First-principles data

r²SCAN run on C3Ti4Zn (space group P63/mmc) finished: reflectance (450 nm) = 47 %, reflectance (550 nm) = 44 %, reflectance (633 nm) = 42 %, reflectance (650 nm) = 41 %
r²SCAN run on Ag5AlPd2 (space group Pbam) finished: reflectance (450 nm) = 51 %, reflectance (550 nm) = 67 %, reflectance (633 nm) = 78 %, reflectance (650 nm) = 79 %